Crystal  Case  Theory  Remark  P height above the topmost atoms of the clean surface [Å]  Nearest-neighbor P–Si distance [Å]  Nearest-neighbor P–Ti distance [Å]  Partial charge on P from Bader analysis [e]
subsurface P interstitial in Si/Ti-terminated C54-TiSi$_2$(131)  axes a < b < c, 1.4 P atoms/nm², most stable site up to 2.15 Å deep  rev-vdW-DF2  a host atom moved far off its site; metastable, as a structure with a displaced host atom lies over 1 eV lower  -1.21  2.29  2.30  -1.24